First-principles data

| Compound | Symmetry | Case | Functional | Remark | Result |
|---|---|---|---|---|---|
| tetragonal MgInSnBi | P4mm, tetragonal | - | hybrid DFT (HSE06) | doubtful: it includes the strain energy of another functional's geometry | E_form 0.0 eV atom⁻¹ |
| monoclinic ordered Ti0.5Zr0.5O2 | C2/m, monoclinic | under uniaxial strain of +1.5% in the [001] direction | DFT (PBEsol) | doubtful | electron effective mass m* 3.55 m_0 |
| tetragonal ordered MgHf0.5Zr0.5CoGa | P-4m2, tetragonal | same cell size and shape as Mg2HfZrRh2Ga2 | BLYP | - | density of states within about 0.2 eV of the Fermi energy 0.732 states/eV per atom; spin polarization ratio near the Fermi energy -23.93 %; largest local spin magnetic moment μ_spin 0.929 μ_B |
| trigonal Fe7Mn3 | P3m1, trigonal | - | PBEsol+DMFT | doubtful: the result may owe much to the strain of another method's geometry | maximum long-time d-shell magnetic moment in the paramagnetic phase 0.371 μ_B; largest instantaneous d-shell magnetic moment 2.067 μ_B; quasiparticle mass enhancement 1/Z 1.523 |
| AuZn2Ga | P4/mmm | - | DFT (PBEsol) | - | density of states within about 0.2 eV of the Fermi energy 0.269 states/eV per atom; ⟨v_F⟩ 10.02 10⁵ m/s |
| rhombohedral ScC3O6H3 | R3m, rhombohedral | - | WC | - | calculated band-gap energy 3.5 eV |
| monoclinic MgIn2SeSTe2 | Cm, monoclinic | - | DFT (r2SCAN) | - | atomic volume 32 Å3/atom |
| rhombohedral ordered In0.5Ga2.5BP4 | R3m, rhombohedral | under uniaxial strain of +0.8% in the [0001] direction | DFT (r2SCAN) | - | atomic volume 19 Å3/atom |
| rhombohedral VPbO2 | R-3m, rhombohedral | - | hybrid DFT (HSE06) | - | calculated band-gap energy 0.0 eV |
| monoclinic Zn2MnWO6 | P21/c, monoclinic | - | DFT (r2SCAN) | - | magnetization M 0.5 μB per atom |
| trigonal CuAlW2O8 | P-3m1, trigonal | - | PBEsol0 | - | calculated band-gap energy 4.6 eV |
| coesite (SiO2) | - | biaxially strained by +2% in the (100) plane | Vashishta (force field) | - | E_strain 2.476 meV atom⁻¹; average in-plane normal stress (+ tensile, − compressive) 1.613 GPa |